{"compound": "Ru", "system": "substitutional Ta dopant (Ta_Ru)", "method": "DFT (r2SCAN)", "remark": "the same calculation in PBEsol missed its lab check", "relaxation volume [Å³]": 4.1, "slope of the formation energy with tensile biaxial strain in the (001) plane [meV/%]": -102, "slope of the formation energy with tensile strain under uniaxial stress along [100] [meV/%]": -38}
{"compound": "β-Si3N4", "system": "N antisite on the Si site (N_Si), lowest-energy structure taken separately for each charge", "method": "DFT (r2SCAN)", "remark": "not checked against measurements", "relaxation volume (charge 0) [Å³]": -5.4}
{"compound": "NiAl", "space_group": "Pm-3m", "system": "Mg substituting for Al (Mg_Al)", "method": "DFT (r2SCAN)", "relaxation volume (216-site supercell) [Å³]": 3.3, "distance from the defect atom to the nearest Ni atom [Å]": 2.55, "Bader charge of the Mg defect atom [e]": 1.60}
{"compound": "theta-TaN", "space_group": "P-6m2", "system": "Y substituting for Ta (Y_Ta)", "method": "RPBE", "remark": "not checked against measurements", "relaxation volume [Å³]": 6.4, "local moment on the solute [μB]": 0.0, "change in the total moment from the defect [μB]": 0.0, "slope of the formation energy with tensile biaxial strain in the (001) plane [meV/%]": -241, "slope of the formation energy with tensile strain under uniaxial stress along [100] [meV/%]": -85}